DFT results

An In atom (bonded to 6 O; 2.78 Å from the defect) at interstitial H (charge -1; as a hydroxyl; nearest metals Zn at 2.5 Å, Zn at 2.7 Å, In at 2.8 Å, In at 2.8 Å and In at 2.9 Å) in amorphous In-Zn-O with In:Zn = 5:1 was studied in r²SCAN (remark: such values missed their lab check, which had only other elements; a learned potential made the glass; it may ionize in a larger cell; metals trap two of the electrons, and in HSE06 such forms are almost never as stable as charge +1; the sign means little, as η is near 1), where its C_Q (e²qQ/h) of ¹¹⁵In equals -192 MHz and its quadrupolar asymmetry parameter η$_Q$ equals 0.97.